DFT results

r2SCAN on HSE06 geometries gives a Ga–vacancy defect pair (Ga_{Al}–Vac_{Al}) in wurtzite AlN (#186) (charge -1, spin 1, about C1 symmetry, nucleus: Al with 4 N at 1.86 to 1.89 Å, 3.8 Å from the atom with the most spin, mean of 2 alike) (remark: the isotropic part lacks core polarization) an isotropic ²⁷Al hyperfine coupling a of -14.1 MHz and an axial ²⁷Al hyperfine coupling b (A∥ = a + 2b) of 0.51 MHz.